Simulation summary

TiV2Si2C5 [P3m1]; HSE06; formation energy -0.10 eV/atom
CdAlSbSe [R3m], -3.6% biaxial strain parallel to (0001), zero out-of-plane strain; PBEsol0; calculated smallest direct gap 1.786 eV
Pb2Sn2SeSTe2 [Pm]; LDA; volume 28.1 Å³/atom
Hf3ZrTa2N6 [C2]; PET-OMAD-S (machine-learned potential); highest zone-centre vibration of the computed cell 588.5 cm⁻¹
Na4AgI5 [Immm]; HSE06 (remark: without LO-TO splitting); highest zone-center phonon 160 cm-1
MgYNi2Si2 [P-3m1]; r²SCAN; volume 15.6 Å³/atom
Sc2AlGaW2O12 [P-3]; PBEsol (remark: without LO-TO splitting); highest zone-center phonon 809 cm-1
Sc3HfAl2C2 [P3m1]; LAK; formation energy -0.56 eV/atom
Mg6ZnS2Se5 [R3m]; r²SCAN; hole mass (harmonic mean over directions) 0.549 m_e
SrHfO3 [R-3], +1% biaxial strain parallel to (0001); PBEsol; lowest optical phonon at the zone centre (negative if imaginary) 113.2 cm⁻¹; mean electronic relative permittivity 3.947; long-wavelength refractive index (mean over directions) 1.987; birefringence (extraordinary less ordinary index) -0.109
K2InBiI5Br [P1]; PBEsol; bulk modulus 14 GPa
AlB4N5 [I-4m2], external pressure of 5 GPa; PBEsol; volume 6.6 Å³/atom
HfNb5Pd2 [Immm], +1% biaxial strain parallel to (100); r²SCAN; lowest optical phonon at the zone centre (negative if imaginary) 56.69 cm⁻¹
RbK2TlBr4 [P2/m]; r²SCAN; static dielectric constant 7.5
EuAgSeF [P4/nmm], +1% uniaxial strain along [110]; r²SCAN (remark: without LO-TO splitting); highest zone-center phonon 280 cm-1
Mg2ScSn [P4/mmm]; rSCAN; volume 21.6 Å³/atom
VSb2 [I4/mcm], -2% biaxial strain parallel to (110); r²SCAN; density of states within about 0.2 eV of the Fermi level 0.680 states/eV per atom; energy relative to the unstrained cell 12.18 meV/atom; mean in-plane stress, positive in tension -5.125 GPa
RbAlIn2Cl6 [R3]; PBEsol (remark: without LO-TO splitting); highest zone-center phonon 327 cm-1
Nb6ReAl [Pm-3]; r²SCAN; resistivity at 300 K 40.3 μΩ cm
Sc2InYN4 [P2/m]; PBEsol; lowest optical phonon at the zone centre (negative if imaginary) 114.6 cm⁻¹
Na2HgSiSeTe3 [Cm]; r²SCAN (remark: doubtful); static dielectric constant 13.3
Y2NiMg [P4/mmm], on the lattice of Y2NiZn; HSE06; calculated band gap 0.00 eV
BeCd3Te3Se [R3m]; PBEsol; volume 29.2 Å³/atom
SiSn [Pmma], external pressure of 8 GPa; GFN1-xTB (tight binding); volume 24.5 Å³/atom